Simulation summary

Compound & Space group & Case & Theory & γ_surf [J m⁻²] \\
\hline
Ba3Ti3O6(BO3)2 & P-62m & (21-31) surface & DFT (r2SCAN) & 1.11 \\